Simulation summary

When MgHgCd2Te4 [C2] is calculated with r2SCAN+rVV10, the crystal density is 6.19 g/cm3, the energy relative to competing phases is 108 meV/atom and the atomisation energy per atom is 2.35 eV atom⁻¹. When ZnSc2Se4 [Fd-3m] is calculated with DFT-r2SCAN, the net magnetic moment μ is 0.00 μB per atom. When GaSnO(BO3) [Pnma] is calculated with DFT-HSE06, the theoretical band-gap energy is 3.96 eV. We ran rev-vdW-DF2 on tetragonal KCu2As2 [No. 139] and found that its net magnetic moment μ is 0.00 μB per atom.